r2SCAN+rVV10 predicts that UBi2Na2S6 in C2/m has an effective hole mass along a direction 3° from the a axis of 4.5 mₑ and an effective hole mass along a direction tilted 3° from the normal to the a–b plane of 15 mₑ.
r2SCAN gives Ru2ZnO6 in P4_2/mnm a hole eff. mass (ab plane) of 2.1 mₑ.
r2SCAN gives Cd2(BO3)(OH)·H2O in P1 an effective mass of holes in a direction inclined at 6° to [110] of 1.4 mₑ, an effective mass of holes in a direction inclined at 8° to [1−10] of 4.7 mₑ and an effective hole mass along a direction tilted 2° from the normal to the a–b plane of 29 mₑ.
r2SCAN+U predicts that MnFe2P3O12 in C2/c has a hole effective mass at 2° from the c axis of 3.1 mₑ, an effective hole mass along a direction tilted 2° from the normal to the b–c plane of 4.3 mₑ and a m*_h,b of 10 mₑ.
r2SCAN+U+rVV10 gives Fe2Rb2Cl7 in C2/m a hole effective mass along a of 18 mₑ.
r2SCAN predicts that GaInSr2S5 in Cmc2_1 has a hole effective mass along a of 1.5 mₑ, an effective hole mass along the crystallographic c axis of 2.0 mₑ and a m*_h,b of 3.7 mₑ.
r2SCAN gives NaKCsH3 in P2_1/m an effective mass of holes in a direction inclined at 11° to [101] of 1.4 mₑ, an effective mass of holes in a direction inclined at 8° to [10−1] of 2.0 mₑ and a m*_h,b of 2.0 mₑ.
r2SCAN+rVV10 predicts that C8H12BrNO3 in P1 has an effective hole mass along a direction 2° from the a axis of 20 mₑ.
r2SCAN+U gives VCr3Na4O8 in R-3m a hole eff. mass (ab plane) of 3.9 mₑ and an effective hole mass along the crystallographic c axis of 32 mₑ.
r2SCAN predicts that RuLi2K3F9 in P-3m1 has a hole eff. mass (ab plane) of 18 mₑ.
r2SCAN+rVV10 gives K2TlAuCl6 in P-1 an effective mass of holes in a direction inclined at 20° to [01−1] of 0.56 mₑ, an effective hole mass along a direction tilted 21° from the normal to the b–c plane of 0.88 mₑ and an effective mass of holes in a direction inclined at 12° to [011] of 3.6 mₑ.
r2SCAN+rVV10 gives NpI3Br in Cmcm a hole effective mass along a of 1.4 mₑ and a m*_h,b of 2.7 mₑ.
r2SCAN+rVV10 gives AlGaK2Te4 in I-4 a hole eff. mass (ab plane) of 0.80 mₑ and an effective hole mass along the crystallographic c axis of 0.34 mₑ.
r2SCAN+U+rVV10 gives O1-CoO2 in P-3m1 a hole eff. mass (ab plane) of 1.7 mₑ and an effective hole mass along the crystallographic c axis of 1.5 mₑ.
r2SCAN gives La2Sr2O5 in Cmce a m*_h,b of 1.4 mₑ, an effective hole mass along the crystallographic c axis of 1.7 mₑ and a hole effective mass along a of 24 mₑ.
r2SCAN gives PtAcRbO3 in C2/m a m*_h,b of 0.95 mₑ and an effective hole mass along the crystallographic c axis of 15 mₑ.
r2SCAN predicts that HfSn(BO3)2 in R-3 has a hole eff. mass (ab plane) of 1.7 mₑ and an effective hole mass along the crystallographic c axis of 1.6 mₑ.
r2SCAN+U gives VMn2O6 in P4_2/mnm a hole eff. mass (ab plane) of 2.1 mₑ and an effective hole mass along the crystallographic c axis of 8.1 mₑ.
r2SCAN+U predicts that Tb2CoS2O14Te2 in P-1 has an effective hole mass along a direction 6° from the a axis of 6.5 mₑ and an effective mass of holes in a direction inclined at 17° to [11−1] of 14 mₑ.
r2SCAN+rVV10 predicts that C14H13ClO4 in P-1 has an effective hole mass along a direction 18 degrees from the crystallographic b axis of 4.6 mₑ, an effective mass of holes in a direction inclined at 6° to [1−11] of 16 mₑ and an effective hole mass along a direction tilted 18° from the normal to the b–c plane of 32 mₑ.
r2SCAN gives cation-ordered orthorhombic TiZnN2 an effective hole mass along the crystallographic c axis of 0.72 mₑ, a m*_h,b of 3.3 mₑ and a hole effective mass along a of 9.1 mₑ.
r2SCAN+rVV10 predicts that C8H11N5O3 in P-1 has an effective mass of holes in a direction inclined at 15° to [011] of 4.2 mₑ, an effective mass of holes in a direction inclined at 14° to [1−11] of 12 mₑ and an effective mass of holes in a direction inclined at 17° to [10−1] of 29 mₑ.
r2SCAN predicts that KCu2NbS4 in Ama2 has a hole effective mass along a of 0.74 mₑ, an effective hole mass along the crystallographic c axis of 4.1 mₑ and a m*_h,b of 6.0 mₑ.
r2SCAN+U predicts that double perovskite WCoCa2O6 has an effective hole mass along a direction tilted 10° from the normal to the a–b plane of 3.0 mₑ, a m*_h,b of 6.6 mₑ and an effective hole mass along a direction 10° from the a axis of 14 mₑ.
r2SCAN+rVV10 predicts that Sc(NO3)2(OH)·3H2O in P-1 has an effective hole mass along a direction 15° from the a axis of 16 mₑ and an effective mass of holes in a direction inclined at 20° to [1−11] of 22 mₑ.
r2SCAN+rVV10 gives Sr5P3F in P63/mcm a hole eff. mass (ab plane) of 0.42 mₑ and an effective hole mass along the crystallographic c axis of 0.14 mₑ.
r2SCAN predicts that BaSr3Zr4O12 in Pm has an effective mass of holes in a direction inclined at 6° to [10−1] of 2.8 mₑ, a m*_h,b of 3.3 mₑ and an effective mass of holes in a direction inclined at 6° to [101] of 8.4 mₑ.
r2SCAN+rVV10 gives Sb8Se9S3 in P-1 an effective hole mass along a direction 8 degrees from the crystallographic b axis of 0.86 mₑ, an effective hole mass along a direction 6° from the a axis of 1.3 mₑ and an effective hole mass along a direction tilted 6° from the normal to the a–b plane of 2.0 mₑ.
r2SCAN+rVV10 gives K2Ni(C4O2S2)2·2H2O in P2_1/c an effective mass of holes in a direction inclined at 8° to [101] of 2.2 mₑ, an effective mass of holes in a direction inclined at 26° to [10−1] of 10 mₑ and a m*_h,b of 11 mₑ.
r2SCAN+rVV10 gives ScN2H6Cl3 in P-1 an effective mass of holes in a direction inclined at 4° to [1−11] of 4.2 mₑ and an effective mass of holes in a direction inclined at 15° to [011] of 19 mₑ.
r2SCAN gives Ag3NaF6 in Amm2 a m*_h,b of 3.4 mₑ and a hole effective mass along a of 7.8 mₑ.
r2SCAN+rVV10 gives Ca3Te2Se in Immm a hole effective mass along a of 0.24 mₑ, an effective hole mass along the crystallographic c axis of 0.76 mₑ and a m*_h,b of 0.89 mₑ.